DFT results

| Compound | Space group | Case | Functional | Calculated band-gap energy [eV] |
|---|---|---|---|---|
| SnIrHf | F-43m, cubic | - | DFT-HSE06 | 0.0 |
| Zn2PdAgTi8 | I4/mmm, tetragonal | +1% uniaxial strain along [001] | DFT-HSE06 | 0.0 |
| TiNb3CN3 | R3m | - | r2SCAN+rVV10 | 0.0 |
| ordered Mg0.5Zn0.5S | P1, triclinic | Cm order | mTASK | 5.0 |
| MnLa3Sb5 | P63/mcm, hexagonal | on the lattice of La3TiSb5 | EV93 | 0.0 |
| Ni2PdB | Cmcm, orthorhombic | -0.5% biaxial strain in the (001) plane | SCAN | 0.0 |
| Pt7Mn3 | C2/m, monoclinic | -3% uniaxial strain along [010] | N12 | 0.0 |
| ZnNi9Sb2 | I4/mmm, tetragonal | I4/mmm order with 67% unlike pairs | r2SCAN+rVV10 | 0.0 |
| NiAs-type magnesium sulphide | - | - | SCAN0 | 5.6 |
| In2ZnGeAs4 | I-42m, tetragonal | - | PBEsol0 | 1.3 |
| ZnIr2YLa | Pmmn, orthorhombic | at 3 GPa | DFT-r2SCAN | 0.0 |
| Ga2Al2PAs3 | P3m1 | - | DFT-HSE06 | 1.9 |